formula  symmetry  system  method  remark  surface energy [J/m2]
trigonal Sb<sub>4</sub>AsTe<sub>4</sub>  P-3m1, #164  (0001) facet  r2SCAN+rVV10  -  0.25
orthorhombic GaNaSb<sub>4</sub>  Pnma, #62  (001) facet  r2SCAN+rVV10  -  0.50
Tl3TaS2  P-6m2  (0001) surface  r2SCAN+rVV10  -  0.36
AlGe2Si2As  P3m1  (10-11) surface  DFT-r2SCAN  may be polar  1.29
rhombohedral neodymium(III) nitride  R3m, #160  (12-32) facet  r2SCAN+rVV10  -  1.52
Fe2CoP6  P-1  (001) surface, no spin  DFT-r2SCAN  -  1.45
OF2  Aea2  (010) surface  r2SCAN+rVV10  -  0.06
orthorhombic AgGe<sub>2</sub>P<sub>3</sub>  Cmc2<sub>1</sub>, #36  (010) facet  r2SCAN+rVV10  -  0.71
trigonal Sb<sub>2</sub>As  P-3m1, #164  (20-21) facet  r2SCAN+rVV10  perhaps lowered by a distortion  0.42
ScNbB4  P6/mmm  (11-24) surface  DFT-r2SCAN  -  2.98
orthorhombic copper ditelluride  Imm2, #44  (011) facet  DFT-PBEsol  -  0.17
rhombohedral elemental sulfur  R-3, #148  (3-1-21) facet  r2SCAN+rVV10  -  0.18